Simulation summary

Crystal  System  Theory  Remark  Result
dissociation of adsorbed Al(CH<sub>2</sub>CHCH<sub>2</sub>)(C<sub>2</sub>H<sub>5</sub>)<sub>2</sub> into adsorbed Al(CH<sub>2</sub>CHCH<sub>2</sub>)(C<sub>2</sub>H<sub>5</sub>) and C<sub>2</sub>H<sub>5</sub> on the Al-terminated Ni<sub>2</sub>Al<sub>3</sub>(10-11) surface  -  harmonic transition-state theory on r²SCAN+rVV10//rev-vdW-DF2  the same calculation in rev-vdW-DF2 missed its lab check on barriers; the barrier may be too low, as DFT didn't follow the whole path  log10 of the forward rate constant in s⁻¹ at 200 °C 9.6; log10 of the forward rate constant in s⁻¹ at 300 °C 10.1; log10 of the forward rate constant in s⁻¹ at 400 °C 10.4; log10 of the reverse reaction rate per site in s⁻¹ at unit coverages and 300 °C 4.6; log10 γ at 300 °C, γ = reaction probability per gas-surface collision 0.0
reaction Pt(CH3)3(Cp)* → Pt(cyclo[CCHCHCHCH])(CH3)3* + H* on Si-terminated PtSi(011) (axes b < a < c) precovered with 3.8 CH3 per nm²  simulation cell of 1.58 nm² in the surface plane  harmonic transition-state theory on rev-vdW-DF2  this method missed its lab check on clean surfaces' barriers; may be too fast, as any rise to the separated fragments isn't counted  log10 of the forward rate constant in s⁻¹ at 200 °C 4.2; log10 of the forward rate constant in s⁻¹ at 300 °C 5.9; log10 of the forward rate constant in s⁻¹ at 400 °C 7.2; log10(reaction probability per collision from the gas) at 300 °C, site blocking by the layer ignored -0.6